Calculated properties

With HSE06 hybrid DFT, we obtain for Ge3P4RuSn [P1, #1] a mixing energy relative to Ge4RuP4 and Sn4RuP4 in the P1 structure of 34.63 meV atom⁻¹.